Calculated properties

[DFT (r2SCAN)] CaGaSc in Pnma: m_e* along b = 0.20 m₀, electron effective mass along [100] = 0.54 m₀, m_e* along c = 0.62 m₀
[DFT (r2SCAN)] Pd₅ScSn in P4/mmm: unscreened intraband plasma energy = 4.12 eV, energy of the lowest plasmon mode = 9.14 eV, −ε′/ε″ (633 nm) = 0.02, absorptance averaged over the solar spectrum in the opaque limit = 43 %, fraction of daylight transmitted by a 10-nm-thick film = 16 %, spectral width of the indefinite-permittivity range = 0.00 eV